DFT results

Formula  Symmetry  Case  Method  Remark  Specific surface energy [J/m2]
monoclinic Ag2Al(010) surface  No. 11  7.5 Å slab  HISS  doubtful: it includes the strain energy of another functional's geometry  1.01
Mg2InN  R-3m  (11-20) surface, 4.8 Å film  r2SCAN meta-GGA  -  1.29
orthorhombic KNi2Sb2P2(100) surface  No. 71  9.4 Å slab  MACE-MPA-0 (machine-learned potential)  -  0.58
rhombohedral ordered In0.25Al0.75P0.5As0.5(11-20) surface  No. 160  10.0 Å slab  r2SCAN meta-GGA  -  0.83
monoclinic Au5Zn2Ga2(001) surface  No. 12  10.5 Å slab  HSEsol  doubtful: it includes the strain energy of another functional's geometry  0.68
rhombohedral AuIn4Sb(11-20) surface  No. 166  9.2 Å slab  PET-MAD-S 1.6 (machine-learned potential)  -  0.51
tetragonal HfTiCu(110) surface  No. 129  6.5 Å slab  HISS  doubtful: it includes the strain energy of another functional's geometry  2.24
matlockite-type BaFI(100) surface  No. 129  9.2 Å slab  PET-OMAD-S (machine-learned potential)  -  0.32
Ba4InO  I41/a  (001) surface, 13.5 Å film  vdW-DF  doubtful: it includes the strain energy of another functional's geometry  0.55
tetragonal Ba2Bi(100) surface  No. 139  10.4 Å slab  DFT (PBEsol)  -  0.39
orthorhombic InNiO3(001) surface  No. 62  7.6 Å slab  DFT (PBEsol)  doubtful  1.32
TiMo2SiC4  P3m1  (11-20) surface, 8.3 Å film  DFT (PBEsol)  -  1.98
hexagonal Ir2B3(10-10) surface  No. 194  10.7 Å slab  r2SCAN+D3(BJ)-ATM  -  2.03
PtBi2  Pnnm  (010) surface, 10.2 Å film  r2SCAN+SOC  doubtful: it includes the strain energy of another functional's geometry  0.62
tetragonal Cu2GaAsSe4(100) surface  No. 121  14.2 Å slab  PET-OMat-S (machine-learned potential)  -  0.48
CsIF6  R-3  (11-20) surface, 4.1 Å film  PET-MAD-S 1.6 (machine-learned potential)  -  0.13
Ni5GeAs2  Immm  (001) surface, 5.6 Å film  DFT-LDA  doubtful: it includes the strain energy of another functional's geometry  1.61
Rh8Al  I4/mmm  (110) surface, 11.3 Å film  HSE06 hybrid DFT  doubtful: it includes the strain energy of another functional's geometry  2.20
orthorhombic Rb2CuTaSe4(010) surface  No. 70  17.3 Å slab  optB88-vdW  doubtful: it includes the strain energy of another functional's geometry  0.36
hexagonal CrIr2(10-10) surface  No. 189  18.5 Å slab  DFT (PBEsol)  -  2.98
trigonal Fe5Sn(10-10) surface  No. 164  10.6 Å slab  HSE06 hybrid DFT  doubtful: it includes the strain energy of another functional's geometry  1.91
trigonal Zr3MoAl2N2(11-20) surface  No. 156  6.4 Å slab  DFT (PBEsol)  -  1.98
tetragonal AuCu2Zn(100) surface  No. 119  3.8 Å slab  r2SCAN+rVV10  -  1.66
monoclinic InAl2N3(010) surface  No. 9  14.6 Å slab  HSE06 hybrid DFT  -  1.98
tetragonal UOSe(100) surface  No. 129  7.6 Å slab  DFT (PBEsol)  -  1.04
tetragonal V4W3(101) surface  No. 139  9.1 Å slab  PET-OMAD-S (machine-learned potential)  -  3.38
tetragonal Tl2MnCl2Br4(101) surface  No. 139  11.4 Å slab  r2SCAN meta-GGA  -  0.08
Ba2AuSe  Cmcm  (001) surface, 11.8 Å film  vdW-DF3-opt2  doubtful: it includes the strain energy of another functional's geometry  0.65
Sr2AgAl  P21/m  (010) surface, 11.6 Å film  r2SCAN meta-GGA  -  0.65
rhombohedral MgCN2(11-20) surface  No. 166  4.9 Å slab  r2SCAN meta-GGA  -  0.85
La2In  Pnma  (010) surface, 5.5 Å film  DFT (PBEsol)  -  0.79
monoclinic Sr4Sn2Bi5(100) surface  No. 10  16.0 Å slab  r2SCAN+SOC  -  0.51